Calculated properties

Task: estimate the r2SCAN meta-GGA result for the Y3Se2 (10-11) surface (R-3c) (film thickness 5.7 Å).
Answer: avg. NN distance rNN 2.788 Å, film thickness t from the outermost nuclear positions 4.537 Å and minimum nearest-neighbour distance 2.745 Å

Task: estimate the vdW-DF-cx result for Pt substituting for Ni in ZrNiCuZn (F-43m) (1 in 8).
Answer: density of states N(E) averaged over approximately EF ± 0.4 eV 0.682 states/eV per atom

Q: What does EAM (force field) give for the TiCu2 (10-10) surface (P6/mmm) (film thickness 7.3 Å)?
A: The γ_surf is 1.6 J m-2.

Task: estimate the HSE06 hybrid DFT result for antimony replacing bismuth in Cu4Sn3Bi (Pmm2) (substitution level 1/4).
Answer: substitution energy -0.2 eV

Task: estimate the DFT (PBEsol) result for the Y3Co2Ni (110) surface (P4/mmm) (film thickness 4.7 Å).
Answer: spin polarization near the Fermi level -23.21 % and max. atomic spin moment ms 0.592 μB

Task: estimate the WC result for Sc14HfTi (Amm2).
Answer: density of states N(E) averaged over approximately EF ± 0.4 eV 1.662 states/eV per atom

Q: What does r2SCAN meta-GGA give for a neutral rhodium vacancy defect (site 1 of 2) in VWRh6 (P-6m2) (24-site supercell)?
A: The density of states N(E) averaged over approximately EF ± 0.4 eV is 0.725 states/eV per atom.

Task: estimate the vdW-DF3-opt1 result for the (10-10) surface of Mg2Pd3Sb (P-3m1) (11.7 Å film).
Answer: vacuum work function 4.5 eV